Computed values

tetragonal SrCaRh₂N₂ (space group P4̄m2)
functional: r²SCAN
interband imaginary permittivity ε″ at 0.5 eV: 37
interband imaginary permittivity ε″ at 0.75 eV: 25
interband imaginary permittivity ε″ at 1 eV: 13
interband imaginary permittivity ε″ at 1.25 eV: 9.0
interband imaginary permittivity ε″ at 1.5 eV: 6.9
interband imaginary permittivity ε″ at 2 eV: 4.3

monoclinic Rh₃Pt₄Cu₂ (space group C2/m)
functional: r²SCAN
interband imaginary permittivity ε″ at 0.5 eV: 156
interband imaginary permittivity ε″ at 0.75 eV: 103
interband imaginary permittivity ε″ at 1 eV: 85
interband imaginary permittivity ε″ at 1.25 eV: 77
interband imaginary permittivity ε″ at 1.5 eV: 60
interband imaginary permittivity ε″ at 2 eV: 30

rhombohedral Co₃Al₃Si (space group R3̄m)
functional: r²SCAN
interband imaginary permittivity ε″ at 3 eV: 7.4
interband imaginary permittivity ε″ at 5 eV: 13

tetragonal Y₂SnSe (space group I4₁/amd)
functional: r2SCAN+rVV10
interband imaginary permittivity ε″ at 3 eV: 9.2
interband imaginary permittivity ε″ at 5 eV: 6.6

NiSn2 (space group Fm-3m)
functional: r²SCAN
interband imaginary permittivity ε″ at 0.5 eV: 14
interband imaginary permittivity ε″ at 0.75 eV: 12
interband imaginary permittivity ε″ at 1 eV: 14
interband imaginary permittivity ε″ at 1.25 eV: 17
interband imaginary permittivity ε″ at 1.5 eV: 24
interband imaginary permittivity ε″ at 2 eV: 41

tetragonal MnFe (space group P4/mmm)
functional: r²SCAN
interband imaginary permittivity ε″ at 3 eV: 22
interband imaginary permittivity ε″ at 5 eV: 6.6

trigonal Sc₃AuZn₂ (space group P3̄m1)
functional: r²SCAN
interband imaginary permittivity ε″ at 3 eV: 10
interband imaginary permittivity ε″ at 5 eV: 6.9

tetragonal La₂PtZn₃Al₄ (space group P4̄m2)
functional: r²SCAN
interband imaginary permittivity ε″ at 0.5 eV: 64
interband imaginary permittivity ε″ at 0.75 eV: 32
interband imaginary permittivity ε″ at 1 eV: 25
interband imaginary permittivity ε″ at 1.25 eV: 21
interband imaginary permittivity ε″ at 1.5 eV: 25
interband imaginary permittivity ε″ at 2 eV: 23